Simulation summary

PbB2HfO6 in R-3, #148; r2SCAN+rVV10; average electron effective mass 0.69 m0
Pd2NiSi6 in P-3m1, #164; r²SCAN; DOS within ~0.2 eV of E_F 0.308 states/eV per atom
Ba2Mg2As2O in I4/mmm, #139; r²SCAN (remark: without LO-TO splitting); highest Γ-point phonon frequency 398 cm⁻¹
Ba5Mg in P-62m; MACE-MPA-0 (machine-learned potential) (remark: without LO-TO splitting); highest Γ-point phonon frequency 78 cm⁻¹